Hf on Al's site next to Y on Al's site in wurtzite AlN [P63mc] (charge -1, spin 1, about Cs symmetry, nucleus: Al with 4 N at 1.88 to 1.90 Å, 5.44 Å from the atom with the most spin, mean of 2 alike) was studied in DD-PBE0 on HSE06 geometries (remark: the isotropic part lacks core polarization), where its ²⁷Al isotropic hyperfine coupling constant equals 7.27 MHz and its b(²⁷Al) = (A∥ − A_iso)/2 equals 0.43 MHz.